LDA predicts that the (100) surface of LaSeCl (Pnma) (18.8 Å film) has an electron affinity of 4.95 eV.